First-principles data

compound & case & theory & remark & infrared intensity (per cell, summed over both in-plane directions) [km/mol] \\
\hline
α-cristobalite SiO$_{2}$(101) slab bearing 4.9 single silanols (≡Si-OH) per square nanometer of surface & band of the symmetric C-H stretch of CH3 bonded to C (3 modes per cell) at the reacting site after the step O-HfCl3* + tBuOH → O-HfCl2(OtBu)* + HCl (earlier: HfCl4 binds at O-H and loses Cl as HCl), 1.6 nm² cell & DFT (PBEsol) & not checked against measurements; the product may have lower forms; rough, from few k-points & 29 \\